DFT results

At the r²SCAN level, Y₄Rh₉Si₅ (R3̄m) shows a volume of 16.3 Å³/atom.